DFT results

According to r²SCAN+rVV10, K2Se5 (potassium pentaselenide) (No. 63) has a magnetic moment of 0.00 μB/atom.
According to DFT-PBEsol, anatase iridium oxide has a magnetic moment of 0.00 μB/atom.
At the r²SCAN+D4 level, HgUO3 (No. 221) shows a magnetic moment of 0.06 μB/atom.
According to vdW-DF3-opt2, HgAsO3 (No. 162) has a magnetic moment of 0.00 μB/atom.
At the DFT-r2SCAN level, Ba2CaWO6 (barium calcium tungstate) (No. 148) shows a magnetic moment of 0.00 μB/atom.
At the DFT-r2SCAN level, Ba4PtS3 (No. 221) shows a magnetic moment of 0.00 μB/atom.
According to DFT-r2SCAN, Ac2BeO4 (No. 14) has a magnetic moment of 0.00 μB/atom.
According to DFT-r2SCAN, Ca3ZnMnO6 (No. 167) has a magnetic moment of 0.00 μB/atom.
According to r²SCAN+rVV10, CsCdBi (No. 194) has a magnetic moment of 0.00 μB/atom.
According to r²SCAN+D4, AgHF2 (P4/mmm) has a magnetic moment of 0.00 μB/atom.
According to DFT-r2SCAN, MgZnPI (No. 33) has a magnetic moment of 0.00 μB/atom.
At the DFT-r2SCAN level, KSeO2F (Pc) shows a magnetic moment of 0.00 μB/atom.
At the DFT-r2SCAN level, K2Ta2WO9 (No. 143) shows a magnetic moment of 0.00 μB/atom.
At the r²SCAN+rVV10 level, Na16In2S7 (No. 139) shows a magnetic moment of 0.00 μB/atom.
At the r²SCAN+rVV10 level, RbIBrCl (No. 62) shows a magnetic moment of 0.00 μB/atom.
At the DFT-r2SCAN level, Li2BaPb (F-43m) shows a magnetic moment of 0.00 μB/atom.
According to DFT-r2SCAN, CsBeAs (Imma) has a magnetic moment of 0.00 μB/atom.
According to r²SCAN+rVV10, RbInGe (No. 194) has a magnetic moment of 0.00 μB/atom.
According to r²SCAN+rVV10, ScAlBr6 (No. 146) has a magnetic moment of 0.00 μB/atom.
At the r²SCAN+rVV10 level, La2GeSe (P4/mmm) shows a magnetic moment of 0.00 μB/atom.
According to DFT-r2SCAN, Na2CaHfO4 (No. 5) has a magnetic moment of 0.00 μB/atom.
At the DFT-r2SCAN level, Rb2NbOCl5 (No. 107) shows a magnetic moment of 0.00 μB/atom.
According to DFT-r2SCAN, NaF3 (No. 58) has a magnetic moment of 0.00 μB/atom.
At the r²SCAN+D4 level, TeCl (Cm) shows a magnetic moment of 0.00 μB/atom.
At the DFT-r2SCAN level, Y3Sc2Ge3 (P63/mcm) (remark: the magnetic order is undecided) shows a magnetic moment of 0.09 μB/atom.
According to r²SCAN+D4, MoP2Se2 (P63/mmc) has a magnetic moment of 0.00 μB/atom.
At the DFT-r2SCAN level, B2 YMg (No. 221) shows a magnetic moment of 0.00 μB/atom.
According to r²SCAN+rVV10, NiRhBi6 (Pmc21) has a magnetic moment of 0.00 μB/atom.
According to DFT-PBEsol, HfAuSi (Pnma) has a magnetic moment of 0.00 μB/atom.
According to r²SCAN+D4, Cd(NH3)2Cl2 (diamminecadmium chloride) (No. 12) has a magnetic moment of 0.00 μB/atom.
According to DFT-r2SCAN, Ba3Cu2Te (No. 156) has a magnetic moment of 0.00 μB/atom.
At the r²SCAN+rVV10 level, LuTe (lutetium monotelluride) (No. 194) shows a magnetic moment of 0.00 μB/atom.